Simulation summary

Calculations on BaMg₂AsBi [P3m1, trigonal] with HSE06 yield a calculated energy gap of 1.12 eV.
Calculations on AlPdTe₄ [C2/m, monoclinic] (-2.4% biaxial strain in (001), no Poisson relaxation) with PBEsol yield a calculated energy gap of 0.00 eV.
With HSEsol, we obtain for Ru₃WTa₄ [I4/mmm, tetragonal] a calculated energy gap of 0.00 eV.
Calculations on LiIBr₂ [P6₃/mmc, hexagonal] (ε_[1-100] = -2%, uniaxial) with revPBE0 yield a calculated energy gap of 2.46 eV.
With HISS, we obtain for FeIn [P6/mmm] a calculated energy gap of 0.00 eV.
With HSE06, we obtain for HfTiSb [I4mm, tetragonal] (same cell size and shape as TiNbSb) a calculated energy gap of 0.00 eV.
With HSE06, we obtain for NiLi₅ [P-62m, hexagonal] (same cell size and shape as Li₅Pd) a calculated energy gap of 0.00 eV.
Calculations on Hf3TiZn4 [Im-3m] with HSE06 yield a calculated energy gap of 0.00 eV.
With r2SCANh+SOC, we obtain for Mg2Zn4S5Te [P3] a calculated energy gap of 3.35 eV.
With HSE06, we obtain for 2H-silver aluminum oxide a calculated energy gap of 2.88 eV. Experiment gives AgAlO2 (β, cristobalite type) a band gap of 2.95 eV.
Calculations on LaPt3B [P4mm] with LDA yield a calculated energy gap of 0.00 eV.
With r2SCAN, we obtain for Hf₂NbSiC₄ [P3m1, trigonal] (same cell size and shape as NbTi₂SiC₄) a calculated energy gap of 0.00 eV.
With QSGW, we obtain for BaAsH [P21/m] a calculated energy gap of 1.77 eV.
With B3PW91, we obtain for SrCO₃ (strontium carbonate) [Imm2, orthorhombic] (same cell size and shape as BaCO₃) a calculated energy gap of 5.98 eV.
With PBEsol, we obtain for Hg₃CdMgS₅ [R3m, rhombohedral] a calculated energy gap of 0.15 eV.
Calculations on Ni₃Zr₅ [P4/mmm, tetragonal] with HSE06 yield a calculated energy gap of 0.00 eV.